Computed values

At the r2SCAN level, CaPtSb (Pnma) shows a lattice parameter a of 7.380 Å, a unit-cell parameter b of 4.589 Å and a c of 7.915 Å.

At the PET-OMat-S (machine-learned potential) level, Ir$_{4}$Co$_{8}$NiPt (C2) shows a polycrystalline shear modulus in the Voigt-Reuss-Hill approximation of 115.6 GPa, an aggregate Young's modulus Y (VRH) of 276.1 GPa, a highest Γ-point phonon frequency of the simulation cell of 252.7 1/cm, an E$_{mix}$ (ref. Ir$_{2}$Co$_{4}$Pt and Ir$_{2}$Co$_{4}$Ni, both Imm2) of -3.299 meV per atom, a Voigt-Reuss-Hill Poisson ratio ν$_{VRH}$ of 0.194 and a longitudinal sound speed in the polycrystalline material of 4.590 km/s.

At the PBEsol level, ZrTiC (C2/m) shows a cell volume per atom of 14.8 A^3/atom.

At the r2SCAN level, a neutral S monovacancy in SnSTe (C2) (36-atom simulation cell) shows a calculated largest energy gap near the Fermi level of 1.102 eV and a calculated HOMO-LUMO gap of 1.102 eV.

At the vdW-DF-C09 level, the (110) surface of W$_{4}$Mo$_{5}$ (I4/mmm) (6.7 Å slab) shows an E$_{vac}$ − E$_{F}$ of 4.55 eV.

According to PBEsol, a neutral N monovacancy in ZrWN (P4/nmm) (24-atom simulation cell) has a DOS within ~0.4 eV of E$_{F}$ of 0.813 states/eV per atom.

According to vdW-DF-cx, the (110) surface of beta-Ni$_{2}$P$_{2}$O$_{7}$ (9.9 Å slab) (remark: not the ground state; doubtful: it includes the strain energy of another functional's geometry) has a γ$_{surf}$ of 0.78 J m-2.

At the r2SCAN level, the (311) surface of La$_{3}$Sb (Pm$\bar{3}$m) (8.9 Å slab) shows a DOS within ~0.2 eV of E$_{F}$ of 1.211 states/eV per atom.

At the PBEsol level, a substitutional Hg impurity at the Al site in orthorhombic YAlO$_{3}$ (1/8 substitution) shows an energy of substitution of 10.10 eV.

According to r2SCAN, a substitutional Ge impurity at the Al site in NiAs-type AlP (P6$_{3}$/mmc) (1/36 substitution) has an energy of substitution of 1.61 eV.

At the r2SCAN level, Co substituting for Pt (site 2 of 3) in La3Pt4 (R-3) (1 in 16) shows a DOS within ~0.4 eV of E$_{F}$ of 0.473 states/eV per atom.

At the PET-OMAD-S (machine-learned potential) level, a substitutional Zn impurity at the Cd site in Ag$_{2}$CdSnSe$_{4}$ (Pm) (1/4 substitution) shows an energy of substitution of -0.29 eV.